Within DFT (PBEsol), monoclinic ordered AlAs$_{0.5}$Sb$_{0.5}$ (Cm, monoclinic) is found to have a density of states within about 0.2 eV of the Fermi energy of 0.363 states/eV per atom, an arithmetic mean of the Voigt and Reuss shear moduli of 36.75 GPa and a Young's modulus (Voigt–Reuss–Hill average) of 94.48 GPa.